First-principles data

HSE06+D3(BJ)//r2SCAN+rVV10 run on Zn_6 cluster on monolayer MoSe₂, lowest form found, unreacted with the surface (remark: the same calculation in r2SCAN+rVV10 missed its lab check; a larger cell may hold a lower, longer shape) finished: −E_form per atom of the adsorbed cluster, relative to isolated adatoms (positive = stable) = 0.18 eV, average energy per atom needed to remove all atoms of the cluster from the surface to vacuum as free atoms = 0.62 eV, dissociation energy into adsorbed 4-atom and 2-atom clusters = 0.89 eV
r2SCAN on HSE06 geometries run on alpha-quartz SiO2 [P3221], B on Si's site next to interstitial Na, charge -1, spin 1/2, about C1 symmetry, nucleus: O with 2 Si at 1.60 to 1.66 Å, 1.66 Å from the atom with the most spin (remark: this charge is never the stable one) finished: ¹⁷O quadrupole coupling constant = -5.50 MHz, net spin within the atom's Voronoi cell = 0.025 electrons
r²SCAN run on SiC [P6₃mc], substitutional Be on the Si site at the C core of the basal 30° Shockley partial dislocation, 4H polytype, Burgers vector 1/3⟨1-100⟩, line along ⟨11-20⟩, glide plane (0001), core structure: glide set, with its core atoms paired along the line, one defect per 12.3 Å of line finished: shortest interatomic distance from Be in the bulk crystal (charge state -2) = 1.90 Å, Löwdin atomic charge on Be in the bulk (q = -2) = 1.51 e
PBEsol ΔSCF on r2SCAN geometries run on cubic Sc2O3 [Ia-3], Mg on Sc's site next to interstitial H, charge 0, on the Sc site with 6 O at 2.08 to 2.16 Å, atom: O with 3 Sc at 2.05 to 2.13 Å and 1 Mg at 2.09 Å, 2.1 Å from the defect (remark: such values missed their lab check) finished: change in oxygen 1s binding energy from its perfect-crystal value = -0.26 eV